According to DFT-PBEsol, hcp Hf(10-10) surface in P6_3/mmc (film thickness 21.9 Å) has an electron work function of 3.99 eV. In the lab, Hf (hcp, P63/mmc) shows a work function of 3.9 eV (photoemission).
At the DFT-PBE level, Sc2Ni2Sn(100) surface in P4/mbm (film thickness 3.6 Å) shows an electron work function of 3.29 eV.
At the DFT-PBEsol level, the (10-10) surface of h-ZrRuP in P-62m (22.2 Å film) shows an electron work function of 3.57 eV.
According to DFT-PBEsol, IrPdGe(100) surface in P4/nmm (film thickness 3.8 Å) has an electron work function of 5.06 eV.
At the DFT (r2SCAN) level, RuNiAl3(110) surface in I4mm (film thickness 4.4 Å) shows an electron work function of 4.66 eV.
At the DFT-PBEsol level, the (101) surface of RbFe2As2 in I4/mmm (3.6 Å film) shows an electron work function of 4.23 eV.
According to DFT-PBE, Mn2AlAs(100) surface in P2_1 (film thickness 9.4 Å) has an electron work function of 4.23 eV.
According to DFT-PBEsol, the (11-20) surface of MgPb2 in P-6m2 (5.2 Å film) has an electron work function of 3.78 eV.
At the DFT-PBE level, the (11-20) surface of MnTiAsSb in P3m1 (3.7 Å film) shows an electron work function of 5.04 eV.
At the DFT-PBEsol level, FePd(11-20) surface in R-3m (film thickness 4.0 Å) shows an electron work function of 4.63 eV.
According to DFT (r2SCAN), ZrTiVN3(11-20) surface in P3m1 (film thickness 7.6 Å) has an electron work function of 2.98 eV.
According to WC, BaAl4(100) surface in I4/mmm (film thickness 11.3 Å) has an electron work function of 3.12 eV.